CdCl2 in R-3m, no. 166, two-dimensional structure, 1L nanosheet
functional: PET-MAD-S 1.6+D3(BJ) (machine-learned potential)
cleavage energy Ecl: 0.22 J/m²

PtHf2Se3Te3 in Cm, no. 8, two-dimensional structure, 1L nanosheet
functional: HSE06+D3
cleavage energy Ecl: 0.27 J/m²